Computed values

crystal & case & theory & remark & minimum W_ads–W_surf bond length [Å] \\
\hline
WCl$_5$ adsorbed on the bare (110) facet of W & molecularly adsorbed at 0.88 per nm² & rev-vdW-DF2 & at best metastable, as a reacted form is lower in r2SCAN+rVV10 & 2.61 \\